According to RPBE ΔSCF on r2SCAN+rVV10 geometries, a surface Ru atom (bonded to O and 9 Ru, and to C and Ru of the adsorbate; 1.1 Å below the adsorbate-free surface's top heavy atom; one of 2 alike) beside reacted RuCpEt(CO)2 (split into C7H5O2Ru (on Ru) and C2H5 (on Ru)) on (2×2)-O/Ru(0001) (0.25 ML, hcp hollow) (coverage 0.99 per nm²) (remark: its lab check passed, but had no case like this; other products may be lower) has a core-level Ru 3d5/2 binding energy (from the Fermi level, calibrated to one measured line) of 280.18 eV and a core-level Ru 3d5/2 binding-energy shift (relative to the substrate's own line) of 0.18 eV.

According to PBEsol ΔSCF on r2SCAN+rVV10 geometries, a surface Ru atom (bonded to 6 Al and 4 Ru, and to Cl and Hf of the adsorbate; 0.2 Å above the adsorbate-free surface's top heavy atom) beside reacted HfCl4 (split into Cl3Hf (on Al and Ru) and Cl (on Al and Ru)) on bare RuAl(110) (coverage 1.00 per nm²) (remark: its lab check passed, but had no case like this; its calibration, in a metal, may not carry over; other products may be lower) has a core-level Ru 3d5/2 binding energy (from the Fermi level, calibrated to one measured line) of 278.83 eV.